Simulation summary

PET-OMat-S (machine-learned potential) predicts that tetragonal CaAlSi [P4/nmm, tetragonal] has a softest optical mode frequency at q = 0 (negative if unstable) of 134.5 cm⁻¹.
DFT (r2SCAN) predicts that cubic CaSiO$_{3}$ perovskite [Pm$\bar{3}$m, cubic] has an orientationally averaged electronic relative permittivity ε$_{r}$,∞ of 3.549, a zero-frequency electronic refractive index (directional average) of 1.884 and a Δn (n$_{e}$ − n$_{o}$) of 0.000. In experiments on CaSiO3 (wollastonite, P-1), the refractive index is 1.632 (at 589 nm, single listed value) and the size of the birefringence is 0.014 (at 589 nm, gamma minus alpha).
r2SCAN+SOC gives triclinic Cd$_{2}$SnPbGe$_{2}$P$_{2}$As$_{2}$ [P1, triclinic] an E$_{form}$ of -0.03 eV atom⁻¹.
HSEsol predicts that orthorhombic ordered Cd$_{0.5}$Mg$_{0.5}$S [Pmn2$_{1}$, orthorhombic] has a calculated lowest direct bandgap of 2.897 eV.